At the level of a mean-field microkinetic model on RPBE//rev-vdW-DF2 (worse than guessing on published processes), ABC-type thermal ALD of Cu on Cu(111) (A = [CuCl]3, B = HI, C = H2) (doses: 10 Pa for 2 s then 100 Pa for 10 s then 100 Pa for 10 s, with 5 s purges) (remark: this model missed its lab check; growth may be false or begin too cold, as the functionals may put it too far downhill; self-limited growth) shows a net Cu deposition per ALD cycle at 200 °C of 2.7 atoms/nm².